With r²SCAN on r²SCAN+rVV10 geometries, we obtain for a surface Ni atom (bonded to 6 Al and 4 Ni, and to Ti of the adsorbate; 0.1 Å below the adsorbate-free surface's top heavy atom) beside intact adsorbed TiBr4 on clean (110)-oriented NiAl surface (coverage 1.08 × 10¹⁴ cm⁻²) a Bader charge on Ni in the ground state of -2.07 e and a final-state Bader charge of Ni, including the core-hole charge of -1.40 e.